Q: What does WC give for a (001)-oriented film of SrMg6La5 (t_film ≈ 8 Å, surface ∥ parent {110}_cubic, outermost La → Lu) (remark: doubtful)?
A: The density of states within about 0.2 eV of the Fermi level is 1.136 states/eV per atom.

Q: What does MGGAC give for Ti5Ru4Al [P4/mmm]?
A: The density of states within about 0.2 eV of the Fermi level is 0.458 states/eV per atom.

Q: What does r²SCAN+rVV10 give for Fe7Co2 [P-3m1]?
A: The density of states within about 0.2 eV of the Fermi level is 0.368 states/eV per atom, the spin polarisation near the Fermi level is -32.47 % and the largest spin moment on one atom is 2.871 μB.

Q: What does optB88-vdW give for a (010) slab of Sr6GeN2 [C2/m] (5.3 Å thick layer)?
A: The density of states within about 0.2 eV of the Fermi level is 0.487 states/eV per atom.

Q: What does HISS give for a (110) slab of Sr2PdAg [Fm-3m] (13.2 Å thick layer) (remark: doubtful)?
A: The density of states within about 0.2 eV of the Fermi level is 0.414 states/eV per atom.

Task: estimate the mBEEF result for the (100) surface of SrRuAgP [P4/nmm] (7.9 Å film).
Answer: density of states within about 0.2 eV of the Fermi level 0.591 states/eV per atom

Q: What does r2SCAN meta-GGA give for the (11-20) surface of TaNbN2 [P-6m2] (7.3 Å film)?
A: The density of states within about 0.2 eV of the Fermi level is 0.467 states/eV per atom.

Q: What does DFT (PBEsol) give for a (010) slab of HT-TiPtGe (3.9 Å thick layer)?
A: The density of states within about 0.2 eV of the Fermi level is 1.033 states/eV per atom.

Task: estimate the DFT (PBEsol) result for V2CoNiSi2 [R-3m].
Answer: density of states within about 0.2 eV of the Fermi level 0.929 states/eV per atom, spin polarisation near the Fermi level 48.76 %, shear modulus (Hill average) 59.74 GPa, Young's modulus (Hill average) 161.7 GPa, elastic constant C11 246.5 GPa and elastic constant C12 152.5 GPa

Q: What does DFT-LDA give for a (11-20) slab of IrB3 [P-6m2] (5.8 Å thick layer) (remark: doubtful)?
A: The density of states within about 0.2 eV of the Fermi level is 0.398 states/eV per atom.

Q: What does r2SCAN meta-GGA give for a (010) slab of PtNi2Ag3O6 [C2/m] (9.0 Å thick layer)?
A: The density of states within about 0.2 eV of the Fermi level is 0.415 states/eV per atom, the spin polarisation near the Fermi level is 69.23 % and the largest spin moment on one atom is 1.429 μB.

Q: What does MS-PBEl give for SrLaSi4 [I-4m2]?
A: The density of states within about 0.2 eV of the Fermi level is 0.299 states/eV per atom.

Task: estimate the r2SCAN meta-GGA result for rutile MoO2 [P42/mnm].
Answer: density of states within about 0.2 eV of the Fermi level 0.308 states/eV per atom

Task: estimate the r2SCAN meta-GGA result for a (0001) slab of Sc2Ni6Si [P-3m1] (10.6 Å thick layer).
Answer: density of states within about 0.2 eV of the Fermi level 0.420 states/eV per atom

Q: What does DFT (PBEsol) give for the (110) surface of SrMg2Y [P4/mmm] (8.4 Å film)?
A: The density of states within about 0.2 eV of the Fermi level is 1.468 states/eV per atom.

Task: estimate the HSE06 hybrid DFT result for a (110) slab of Ag4Cu [P4/mmm] (6.1 Å thick layer).
Answer: density of states within about 0.2 eV of the Fermi level 0.270 states/eV per atom